DFT results

formula & space group & theory & formation enthalpy [eV atom⁻¹] & measured \\
\hline
TcMnP & No. 62 & r²SCAN & -0.57 & - \\
magnesium cobalt hydride & No. 107 & r2SCAN+rVV10 & -0.30 & Mg2CoH5 (P4/nmm): formation enthalpy = -215 kJ/mol \\
Hf₂CuAuIn₂ & No. 115 & r²SCAN & -0.36 & - \\
VWB₃ & No. 63 & GGA-PBE & -0.58 & - \\
MnNbF8 & Cmmm & r2SCAN+U+rVV10 & -3.06 & - \\
EuPt₄Ag & No. 216 & r²SCAN & -0.64 & - \\
BaCo₄SnO₇ & No. 216 & r2SCAN+U & -1.72 & - \\
CsAgO2 & Cmcm & r²SCAN & -0.75 & - \\
Cs₂NiO₃ & No. 63 & r2SCAN+rVV10 & -1.24 & - \\
RbFeSe2 & C2/c & r²SCAN & -0.95 & - \\
Pt₂ZnAl & No. 225 & r²SCAN & -0.81 & - \\
Na₃Fe₅O₈ & No. 81 & r2SCAN+U & -1.68 & - \\
RbCaAlF6 & Imma & r²SCAN & -3.83 & - \\
UCoBN & No. 129 & r²SCAN & -0.94 & - \\
BaCo₂O₃ & No. 36 & r2SCAN+U+rVV10 & -1.77 & - \\
CsTl4I5 & R-3m & GGA-PBE & -0.85 & - \\
Nb5VN10 & Cm & r²SCAN & -1.00 & - \\
chromium oxyhydroxide & No. 31 & r2SCAN+U & -1.92 & Cr2O3(H2O) (phase not stated): formation enthalpy = -360 kcal/mol (298 K) \\
TiW₃Ni₂B₄ & No. 25 & r²SCAN & -0.57 & - \\
Cs₂Cr₇S₈ & No. 12 & r²SCAN & -0.95 & - \\
LiRaSF & No. 63 & r²SCAN & -2.66 & - \\
Sr₃Au₂Zn₂As₄ & No. 164 & r²SCAN & -0.93 & - \\
Ti₆PdSb & No. 194 & r²SCAN & -0.34 & - \\
orthorhombic gadolinium manganite & - & GGA-PBE & -2.59 & - \\